DFT results

revPBE gives Cd$_2$Ca$_2$AsPCl$_2$ (Pmm2, #25) (remark: doubtful: it includes the strain energy of another functional's geometry) a ΔH$_{mix}$ relative to CdCaAsCl (P$\bar{6}$m2) and CdCaPCl (P$\bar{6}$m2) of 0.068 meV/atom.
PBE predicts that Cd$_4$Ca$_4$As$_3$PCl$_4$ (P$\bar{6}$m2, #187) has a ΔH$_{mix}$ relative to CdCaAsCl (P$\bar{6}$m2) and CdCaPCl (P$\bar{6}$m2) of -0.003 meV/atom.